According to GW (G0W0 from r2SCAN), Zn2AlO2N (space group Cmc21) has a calculated VBM–CBM gap of 3.9 eV.
At the r2SCAN meta-GGA level, CeMgSn2 (space group I-42m) shows a calculated VBM–CBM gap of 0.0 eV.